Calculations on Zr5Mo (Cmmm) with GGA-PBEsol yield a bulk elastic modulus of 104 GPa.
With HSE, we obtain for PdGa2 (I4/mcm) an enthalpy of formation of -0.52 eV per atom.
Calculations on AgCuIn2 (I4/mmm) with r²SCAN yield an enthalpy of formation of 0.11 eV per atom.
With r²SCAN, we obtain for LiCu2SbS4 (I-4) a crystallographic density Dx of 3.996 g/cm³, an average nearest-neighbor distance of 2.319 Å, a cell length a of 5.401 Å, a length of lattice vector c of 10.94 Å and a ⟨dNN⟩ (Cu site, 4-fold coordination) of 2.298 Å.
With GGA-PBEsol, we obtain for RbGaH (R-3m) a C44 of 7.80 GPa, a νH of 0.222, a longitudinal wave speed cL in a polycrystal of 2.920 km/s, a polycrystalline transverse sound velocity of 1.746 km/s and a Debye temperature from elastic wave velocities of 201.6 K.
With PBE0, we obtain for Pb2MgSnTe4 (R-3m) a calculated direct gap Eg,dir of 1.466 eV.
Calculations on Sr4SnTe5 (I4/mmm) (ε_[001] = +1.5%, uniaxial) with GGA-PBEsol yield a ΔE vs. the undeformed cell of 2.061 meV per atom and a uniaxial normal stress (compression negative) of 1.214 GPa.
When unstrained CeO2 (Fm-3m) is measured, the thermal conductivity is 0.117 W/(cm K) (ceramic, 320.3 K, sintered, density 6.20 g/cm3) and the thermal conductivity is 11.5 W/(m K) (ceramic, 310.9 K, bulk density 6.20 g/cm3). When unstrained CeO2 (cubic, Fm-3m) is measured, the thermal conductivity is 12.1 W/(m K). With PET-OMat-S (machine-learned potential), we obtain for ceria (CeO2) (Fm-3m) (-1.6% biaxial strain in the (001) plane) a lattice thermal conductivity (κxx + κyy + κzz)/3 at 300 K of 15.23 W/(m K), a basal-plane (⊥ c) lattice thermal conductivity at T = 300 K of 14.96 W/(m K), a c-axis lattice thermal conductivity at 300 K of 15.77 W/(m K) and a κl,avg (300 K, no isotope scattering) of 15.26 W/(m K).
Calculations on BaZn2Si2 (P-3m1) with GGA-PBEsol yield a N(E) within ~0.2 eV of EF of 0.604 states/eV per atom, a Drude ħω_p (rms average over x, y and z) of 4.668 eV, a bare in-plane plasma frequency ωp,ab of 4.856 eV, a Drude plasma frequency for light polarized along c of 4.267 eV, a directionally averaged resistivity–mean free path product of 12.95 10⁻¹⁶ Ω m² and an in-plane ρλ product of 12.15 10⁻¹⁶ Ω m².
With DFT-LDA, we obtain for ZrPtGe2 (P4/nmm) an atomic volume of 16.7 Å^3/atom.
With HSE12s, we obtain for W2Co6AlCu3 (I4mm) (remark: doubtful: the cell isn't fully relaxed) a calculated bandgap of 0.00 eV.
With DFT-LDA, we obtain for MoIrNiZn (I-4m2) (on the lattice of TaIrNiZn) a N(E) within ~0.2 eV of EF of 0.857 states/eV per atom, an average band velocity magnitude at EF of 2.313 10⁵ m/s and a maximum site-projected spin moment of 0.000 Bohr magnetons.
With GFN1-xTB (tight binding), we obtain for InAl2P2As (I-4m2) (-1.2% uniaxial strain along [110]) an atomic volume of 22.8 Å^3/atom.
With PET-MAD-S 1.6 (machine-learned potential), we obtain for LuScAu2O6 (P2/m) (+3% biaxial strain parallel to (100)) an atomic volume of 14.1 Å^3/atom.
Calculations on LaHg3Al (I4mm) (+0.5% biaxial strain parallel to (001)) with GGA-PBEsol yield an atomic volume of 23.5 Å^3/atom.
With r2SCAN+D3(BJ), we obtain for Tl3Ga3S3Te2Se (P31m) a cell length a of 6.811 Å, a length of lattice vector c of 8.315 Å, a crystallographic density Dx of 6.226 g/cm³ and an average nearest-neighbor distance of 2.565 Å.
Calculations on CsVSe2 (C2/c) with PET-OMat-S (machine-learned potential) yield a G_Hill of 6.40 GPa, an aggregate Young's modulus Y (VRH) of 16.77 GPa, a νH of 0.311, a longitudinal wave speed cL in a polycrystal of 2.400 km/s, a polycrystalline transverse sound velocity of 1.257 km/s and a Debye temperature from elastic wave velocities of 127.9 K.
With r²SCAN, we obtain for TaVB4 (P6/mmm) (periodic 2/2 multilayer) a basal-plane ρe-ph at 300 K of 10.12 micro-ohm cm, a phonon-limited resistivity along the c axis at 300 K of 13.17 micro-ohm cm, an electron-phonon coupling parameter of 0.512 and a mean free path of electrons at 300 K of 7.056 nm.
With GGA-PBEsol, we obtain for B5Al3P5As3 (P3m1) (remark: without LO-TO splitting) a highest-frequency Γ mode without LO–TO splitting of 731 cm-1.
With AFQMC, we obtain for ordered Ba0.5Ca0.5S (R-3m) an E_coh of 4.846 eV per atom.
With r²SCAN, we obtain for Ga3BN3As (P3m1) a lowest q = 0 optical phonon frequency ν_opt (minus sign if imaginary) of 50.08 cm-1.
Calculations on CaYCuAl (F-43m) with PET-OMat-S (machine-learned potential) (remark: without LO-TO splitting) yield a highest-frequency Γ mode without LO–TO splitting of 241 cm-1.
Calculations on Ti2Co (I4/mmm) with PBEsol+DMFT yield a largest local d moment surviving at long times in the paramagnet of 0.345 Bohr magnetons, a max. instantaneous d moment of 1.652 Bohr magnetons and a QP mass enhancement of 1.442.
With r²SCAN, we obtain for Fe3Zn (P4/mmm) a net spin moment of 2.04 μB/atom.